## pristine Mo(110), reaction [C2H5O]* + HfCl4 → Cl* + [C2H5O]HfCl3 at a full inhibitor layer of ethanol (bound by EtOH → C2H5O* + ½ H2; 5.9 per nm²), less one molecule per cell,, 1.54 nm² surface unit cell
rev-vdW-DF2//r2SCAN+rVV10 results
remark: not checked against measurements; the reference layer relaxed to a lower form
reaction energy (from the separated reactants to the adsorbed products): -0.87 eV
reaction energy (from the separated reactants to the separated products): 0.14 eV

## amorphous InZnO_x (In/Zn = 2/1), In atom (neighbours O at 2.08, 2.14, 2.15, 2.16, 2.19 and 2.54 Å; nearest metal In at 3.07 Å; 5.44 Å from the defect) at an O vacancy (charge +1; the missing O was bonded to 4 In; nearest metals In at 2.0 Å, In at 2.3 Å, In at 2.4 Å, In at 2.8 Å and Zn at 3.7 Å)
HSE06 on r2SCAN geometries results
remark: not checked against measurements; a learned potential made the glass; the structure isn't a minimum in HSE06; it may ionize in a larger cell; this method's Ga and In couplings were 30 to 70% too small in two measured radicals; the isotropic part lacks core polarization; this form is never the stable one in HSE06
isotropic ¹¹⁵In hyperfine coupling: 59.1 MHz
principal ¹¹⁵In hyperfine value (smallest in size): 57.0 MHz
principal ¹¹⁵In hyperfine value (middle in size): 57.2 MHz
principal ¹¹⁵In hyperfine value (largest in size): 63.1 MHz

## ruthenium aluminide [Pm-3m], freestanding 0.63 nm thick membrane with (110) surface orientation, made, 3-atomic-layer slab, ordered H adsorption on the top side at a coverage of 7.9 × 10¹⁴ atoms/cm², conduction along [1-10] at 300 K
r2SCAN results
remark: not checked against measurements; magnetic here, unlike the bulk, perhaps spuriously; functionals differ widely on its moments
ballistic conductance per width (Fermi level shifted by -0.2 eV): 6.41 G₀/nm
ballistic conductance per width (Fermi level shifted by -0.1 eV): 5.84 G₀/nm
ballistic conductance per width (Fermi level shifted by +0.1 eV): 5.55 G₀/nm
ballistic conductance per width (Fermi level shifted by +0.2 eV): 5.76 G₀/nm

## initially bare Cu(100), after adsorbing 3.9 Cl per nm², reaction Cl(g) → Cl(surface), 1.01 nm² cell
r2SCAN+rVV10 results
remark: this method missed its lab check
mean reaction energy (from zero up to this coverage): -3.81 eV

## W adatom on a pseudomorphic monolayer of Au on W(110)
r2SCAN+rVV10 results
remark: a lower site may have been missed; the adatom is metastable, as it's lower once it enters or rearranges the surface; functionals disagree on its spin; the added element's arrangement is assumed
energy change on exchange with a surface atom: -3.807 eV

## non-crystalline SiO2 with 4.1 surface OH groups per square nanometer, reaction [C4H9O3P]H* + Ru(EtCp)(dmpd) → [C4H9O3P]Ru(EtCp)* + Hdmpd (Ru(EtCp)(dmpd) = (2,4-dimethylpentadienyl)(ethylcyclopentadienyl)ruthenium) at a full inhibitor layer of butylphosphonic acid (bound by BuPO3H2 + OH* → PC4H10O3* + H2O; 3.4 per nm²), less one molecule per cell,, 1.45 nm² surface unit cell
HSE06-D3(BJ)//r2SCAN+rVV10 results
remark: not checked against measurements; one patch of a glass that a learned potential made; the slab has a lower form
reaction energy (from the separated reactants to the adsorbed products): -0.91 eV
reaction energy (from the separated reactants to the separated products): 0.73 eV

## gaseous PdI, name: palladium monoiodide
ωB97M-V//ωB97X-D3(BJ) results
remark: not checked against measurements; includes a large, rough spin-orbit shift
vertical ionization energy: 8.66 eV
adiabatic electron affinity: 2.18 eV

## amorphous In-Ga oxide (In:Ga = 1:1), Ga atom (neighbours O at 1.87, 1.88 and 1.91 Å; nearest metal Ga at 3.19 Å; 1.82 Å from the defect) with the most spin in its sphere at an O vacancy (charge +1; the missing O was bonded to 3 In and 1 Ga; nearest metals Ga at 1.8 Å, In at 2.3 Å, In at 2.6 Å, In at 2.7 Å and Ga at 3.6 Å)
HSE06 on r2SCAN geometries results
remark: a learned potential made the glass; this form is never the stable one in HSE06
net s spin on the atom (in its PAW sphere): 0.124 electrons
net p spin on the atom (in its PAW sphere): 0.099 electrons
net d spin on the atom (in its PAW sphere): 0.009 electrons

## a-SiCN:H (39 at.% H, Si36N22C28H54), reaction Si-C + H2O → Si-OH + H-C of one molecule with one Si-C bond, a single typical 1.9 Å bond between the attacked Si (bound to 1 N, 3 C) and the leaving C (bound to 1 H, 3 Si, angles to the bond 104°, 110°, 121°)
r2SCAN+rVV10 results
remark: the glass is a bond-switching model
computed gap of the cell at Γ (before the molecule comes): 3.89 eV
computed gap of the cell at Γ (with the molecule beside it, before it reacts): 3.86 eV
computed gap of the cell at Γ (at the transition state): 3.87 eV
computed gap of the cell at Γ (in the product): 3.67 eV

## uncovered TiN(100) compared with amorphous SiO2 having an OH density of 4.1 nm⁻², initial uptake of MoOCl4 after the inhibitor (dimethylamino)trimethylsilane (100 Pa; a layer with a one-molecule gap in each cell wherever it stays), gas-phase precursor at a pressure of 10 Pa
transition-state theory on optB88-vdW//r2SCAN+rVV10 (no better than guessing on published processes) results
remark: r2SCAN+rVV10 missed its lab check on sticking probabilities; first steps on ideal surfaces, not a film's selectivity; one patch of a glass that a learned potential made; the slab has a lower form; this approach missed its lab check on selectivity
log10 of the uptake rate on TiN(100) over that on SiO2 (250 °C): 6.2

## zirconium diboride [P6/mmm], interstitial H, most stable position, H coordination: 1 B
r2SCAN results
Bader charge of H: -0.61 e
Bader volume of H: 3.6 Å³

## layered hexagonal (held flat) GaN with La on 8.33% of the cation sites, clamped to the wurtzite phase's (0001) plane at +2% biaxial strain, one quasi-random Ga44La4N48 cell
PBEsol results
remark: not checked against measurements
energy relative to the wurtzite film: 405.9 meV per formula unit

## W2NiB2 [Immm], relaxed using the r2SCAN functional, a the shortest axis and c the longest
PBEsol + Boltzmann transport with a constant mean free path results
remark: the same calculation in r2SCAN missed its lab check
apparent carrier density from the size of the mean Hall coefficient at 295 K: 2.87 ×10²² cm⁻³
Hall mobility at 295 K per nm of mean free path: 1.26 cm²/(V s)

## SiFCH3(a) → SiCH3(a) + F(a) on the Ru(0001) facet
r2SCAN+rVV10//rev-vdW-DF2 results
remark: not checked against measurements
reaction energy (each species adsorbed separately): 0.43 eV

## the gas-phase reaction Ti(NH2)2(NMe2)2 → Ti(NH2)2(NMe2) + NMe2
PBE0-D3(BJ) results
Ti-N distance to the leaving ligand in the reactant: 1.891 Å
total Wiberg-Mayer bond order to the leaving ligand: 0.97
relaxed force constant of the bond that breaks: 301 N/m
Bader charge on the leaving ligand in the reactant: -0.51 e
electronic dissociation energy to unrelaxed fragments: 354 kJ/mol

## pseudomorphic Ni on TiN(111), with a full layer of O in the places of the next N
PBEsol results
remark: the same calculation in r2SCAN+rVV10 missed its lab check on wetting; an idealized termination
energy per atom to add monolayer 1 from the unstrained bulk metal (negative if it wets): 2.02 eV
energy per atom to add monolayer 2 from the unstrained bulk metal: 0.29 eV
energy per atom to add monolayer 3 from the unstrained bulk metal: 0.60 eV
change in surface energy from the first monolayer, against the bulk metal: 4.20 J/m²
binding energy per atom of the first monolayer against free atoms (positive if bound): 3.44 eV

## TiSi2 [Fddd], neutral Si vacancy
r2SCAN results
remark: not checked against measurements
formation energy (against bulk Si): 2.46 eV

## pristine Nb(110) surface, etch step SF6(g) → 5 F (each on 3 Nb) + SF (on 3 Nb) (SF6 breaking its S-F bond), surface unit cell of 1.23 nm²
r2SCAN+rVV10 results
F-S distance at the transition state (a bond that the reaction breaks): 1.64 Å
lower bound on the transition state's imaginary frequency: 97 cm-1

## gallium phosphide, As on the Ga site
HSE06 results
remark: a charge may not be stable
lowest stable charge: -1 e

## monoclinic (P21/c) ZrO2 where Gd occupies 3.12% of the cation sites and F occupies 1.56% of the anion sites, fully relaxed Zr31GdO63F supercell, one special quasi-random structure
r2SCAN+rVV10 results
remark: not checked against measurements
shortest edge of the pseudocubic cell: 5.143 Å
middle edge of the pseudocubic cell: 5.240 Å
longest edge of the pseudocubic cell: 5.302 Å

## an isolated pair of neutral Si and Kr atoms, lowest electronic state found, head-on collision, by centre-of-mass energy
scalar-relativistic MP2 results
remark: not checked against measurements
distance of closest approach (at 1000 eV): 0.509 Å
distance of closest approach (at 3000 eV): 0.3319 Å

## diamond (carbon), substitutional vanadium dopant, charge-state-specific ground-state geometry
DD-r2SCAN results
transition level above valence band (0/-1): 3.07 eV
pressure coefficient of the transition level's height above the valence band (0/-1): 3 meV/GPa
pressure coefficient of the transition level's depth below the conduction band (0/-1): 2 meV/GPa

## Cl–Si(100)(2×1) with one Si–Cl bond per dimer atom, surface Si atom (bonded to Cl and 2 Si, and to O of the adsorbate; 1.9 Å below the adsorbate-free surface's top heavy atom) beside reacted butanal (inserted into a surface Si-Si bond), adsorbed at a surface density of 0.85 × 10¹⁴ per cm²
HSE06 ΔSCF on r2SCAN+rVV10 geometries results
remark: other products may be lower
core-level Si 2p3/2 binding energy (from the vacuum level of the adsorbate-free surface, calibrated to one measured line): 106.53 eV
core-level Si 2p3/2 binding-energy shift (relative to the substrate's own line): 1.46 eV

## gaseous NbOBr3, name: tribromooxoniobium
ωB97M-V//ωB97X-D3(BJ) results
remark: not checked against measurements
vertical ionization energy: 11.00 eV
adiabatic ionization energy: 10.68 eV
vertical electron affinity: 2.01 eV
adiabatic electron affinity: 2.55 eV
anion vertical detachment energy: 2.93 eV

## gaseous SnMeF3, name: trifluoro(methyl)tin
binary-encounter-Bethe (BEB) theory on Hartree-Fock orbitals with an ωB97M-V threshold results
remark: not checked against measurements
electron-impact ionization rate coefficient (Maxwellian electrons, kT = 2 eV): 2.9e-17 m³/s
electron-impact ionization rate coefficient (Maxwellian electrons, kT = 3 eV): 4.2e-16 m³/s
electron-impact ionization rate coefficient (Maxwellian electrons, kT = 5 eV): 4.6e-15 m³/s
electron-impact ionization rate coefficient (Maxwellian electrons, kT = 10 eV): 3.6e-14 m³/s

## hydrogen-terminated GaN(0001) surface, reaction GaCl3(g) + H* → GaCl2* + HCl(g) (exchange with a surface group; the molecule's Cl atom bonds to the surface group's H atom, and the rest of the molecule stays on the surface) at a surface Ga atom, 0.75 ML H coverage, 1.05 nm² surface cell
r2SCAN+rVV10 results
zero-point correction to the activation barrier (from the adsorbed state): -0.08 eV
zero-point correction to the transition-state energy (relative to the separated reactants): -0.05 eV
zero-point correction to the adsorption energy before reaction: 0.03 eV
zero-point correction to the reaction energy (from the separated reactants to the separated products): -0.02 eV

## amorphous InZnO_x (In/Zn = 1/3), O atom (bonded to 1 In and 3 Zn; 3.58 Å from the defect) at an O vacancy holding one H (charge -1; as H on metal; the missing O was bonded to 3 In and 1 Zn; nearest metals In at 1.7 Å, Zn at 2.0 Å, Zn at 2.2 Å, Zn at 2.7 Å and Zn at 3.0 Å)
LAK on r2SCAN geometries results
remark: such values missed their lab check; a learned potential made the glass; it may ionize in a larger cell; metals trap two of the electrons, and in HSE06 such forms are almost never as stable as charge +1; the sign means little, as η is near 1
quadrupole coupling C_Q of ¹⁷O: -3.89 MHz

## gas-phase dissociative electron attachment e⁻ + Si(vinyl)F3 → Si(vinyl)F2⁻ + F
ωB97M-V//ωB97X-D3(BJ) results
remark: not checked against measurements
thermochemical threshold energy at 0 K: 5.15 eV

## polar orthorhombic (Pca21) Hf0.5Zr0.5O2 with Ti on 6.25% of the cation sites, (001) film at +2% biaxial strain, one quasi-random Hf15Zr15Ti2O64 cell, uniform polarization reversal with oxygen crossing the cation planes, through Pbcm
LDA results
remark: the same calculation in r2SCAN+rVV10 missed its lab check; real films switch at far lower fields
intrinsic coercive field from the path's steepest slope (forward): 14.6 MV/cm
intrinsic coercive field from the path's steepest slope (backward): 14.7 MV/cm

## gaseous Ga(CF3)3, name: tris(trifluoromethyl)gallium
binary-encounter-Bethe (BEB) theory on Hartree-Fock orbitals with an ωB97M-V threshold results
remark: not checked against measurements
total electron-impact ionization cross section at 12 eV: 0.0280 Å²
total electron-impact ionization cross section at 15 eV: 0.374 Å²
total electron-impact ionization cross section at 20 eV: 1.22 Å²
total electron-impact ionization cross section at 30 eV: 5.16 Å²
total electron-impact ionization cross section at 50 eV: 10.4 Å²
total electron-impact ionization cross section at 70 eV: 13.0 Å²

## 3C polytype of SiC (F-43m) with boron substituting for 6.25% of the silicon at a dopant density of 3.0×10²¹ cm⁻³, neutral dopants in a periodic supercell, lattice constants fixed at the undoped r2SCAN values, -43m site symmetry
r2SCAN results
remark: not checked against measurements
mean nearest-neighbor distance of B: 1.770 Å
displacement of B from the lattice site: 0.00 Å
mean nearest-neighbor distance of the replaced atom in the undoped host: 1.887 Å

## amorphous Si3N4 with surface concentrations [F] = 4.3 nm⁻² and [NH] = 4.3 nm⁻², etch step (*N)3SiF + CHF3(g) → (*N)2SiF2 + *N(CHF2) (CHF3 breaking the Si-N back bond), attack on the 1.73 Å bond of the Si with pre-reaction bonds to F (1.58 Å) and N (1.73, 1.77, 1.80 Å), in a cell of 1.16 nm²
HSE06-D3(BJ)//r2SCAN+rVV10 results
remark: its edge-sharing tetrahedra may be unusually reactive; one patch of a glass that a learned potential made; one site of one small amorphous model; the surface is metastable, as it has a lower form
computed gap of the thin slab with its surface states (with the products adsorbed): 4.87 eV